Simulation summary

O10P2Pb2U (C2/m) was studied in HISS (remark: doubtful: it relaxed to a cell whose proportions differ from the given one's by over 8%), where its electron effective mass m* equals 8.77 m₀.

Within DFT (r2SCAN), As4Bi5Te (Immm) (under an applied pressure of 1 GPa) is found to have an a-axis length of 4.149 Å, a unit-cell edge length b of 6.043 Å, a unit cell dimension c of 22.26 Å, a D_calc of 8.762 g/cm^3, a mean distance to the closest neighbouring atom of 2.930 Å and a shortest Te–neighbor distance in the first coordination shell of 3.021 Å.

Within DFT (r2SCAN), Co2CrMo4V5 (C2/m) is found to have a mean bond length between the V site and its 6 nearest neighbours of 2.410 Å.

Within rVV10, CoFePd6 (P4/mmm) is found to have an average volume per atom of 15 Å3/atom.